DFT results

gaseous HfO(OH)2, name: dihydroxooxohafnium
functional: binary-encounter-Bethe (BEB) theory on Hartree-Fock orbitals with an ωB97M-V threshold
remark: not checked against measurements; Hartree-Fock's electronic state may differ from DFT's
maximum total ionisation cross section by electron impact: 9.41 Å²
electron energy at which the ionization cross section peaks: 89 eV